Formula	Symmetry	System	Functional	Remark	Result
amorphous oxide of Ga and Zn in the atomic ratio 1:1	-	Zn atom (bonded to 4 O at 1.93 to 2.02 Å), defect-free, melt-quenched sample 1	HSE06 on r2SCAN geometries	such values missed their lab check; a learned potential made the glass	quadrupole coupling C_Q of ⁶⁷Zn 15.8 MHz
S in place of one Ni atom 2.0 Å below the ferromagnetic Ni(111) surface	-	-	BEEF-vdW on rescaled rev-vdW-DF2 geometries	the same calculation in rev-vdW-DF2 missed its lab check on pure metals	substitution energy (S taken from gaseous H2S minus H2, Ni returned to ferromagnetic solid Ni) 0.64 eV; segregation energy (from the like site 4.0 Å deep, negative if this site is favored) 0.04 eV
gaseous NbC12Cl4H14P2, the monomer of Nb2(C6H7P)4Cl8 (C6H7P has SMILES Pc1ccccc1)	-	from the crystal with space group Pbca, 4 formula units per primitive cell	rev-vdW-DF2	-	dipole moment 8.41 D
OH-terminated amorphous SiO2 (4.1 OH nm⁻²)	-	C atom (in C3H10N, which has no bond to the surface; bonded to 3 H and N; one of 3 alike) of reacted NMe3 (turned into C3H10N (with H from the slab, with no bond to the surface)), at a coverage of 0.69/nm²	PBEsol ΔSCF on r2SCAN+rVV10 geometries	not checked against measurements; one small patch, and a learned potential made the glass; the surface is metastable, as it has a lower form; other products may be lower	core-level C 1s binding-energy shift (relative to C bonded to 3 H and N in gaseous NMe3) 0.87 eV
bare Ru(0001) surface	-	reaction Hf(NMe2)4 → C8H23HfN4* + H* (by C-H scission; Hf(NMe2)4 = tetrakis(dimethylamido)hafnium) at a full inhibitor layer of methanethiol (bound by MeSH → CH3S* + ½ H2; 6.3 per nm²), 1.57 nm² supercell	r2SCAN+rVV10	not checked against measurements	transition-state energy (relative to the separated reactants) 0.96 eV; activation barrier (from the adsorbed state) 1.69 eV; shift of the transition-state energy by the inhibitor (inhibited less uninhibited surface, each at its best site) 4.53 eV; reaction energy (from the separated reactants to the adsorbed products) 0.22 eV
[Sb(OH)3] (solvent: water)	-	singlet, trigonal-pyramidal structure	ωB97M-V/SMD//B3LYP-D4 with 12 explicit outer waters	-	mean total intrinsic atomic orbital charge on the outer waters -0.10 e
gas-phase dissociative ionization e⁻ + Co(CO)2(NO)(CNMe) → Co(CO)2(CNMe) + NO⁺ + 2 e⁻	-	CNMe: methyl isocyanide	B2GP-PLYP-D3(BJ)//ωB97X-D3(BJ)	not checked against measurements; spin-contaminated	thermochemical threshold energy at 0 K 11.27 eV
CaPdAl	Pbcm, no. 57	r2SCAN-optimized geometry with lattice parameters c < a < b	LAK	-	product ρλ of resistivity and mean free path (constant mean free path, along a) 44.9 ×10⁻¹⁶ Ω m²; product ρλ of resistivity and mean free path (constant mean free path, along b) 14.4 ×10⁻¹⁶ Ω m²; product ρλ of resistivity and mean free path (constant mean free path, along c) 21.1 ×10⁻¹⁶ Ω m²; product ρλ of resistivity and mean free path (constant mean free path, from the conductivity's mean over directions) 21.5 ×10⁻¹⁶ Ω m²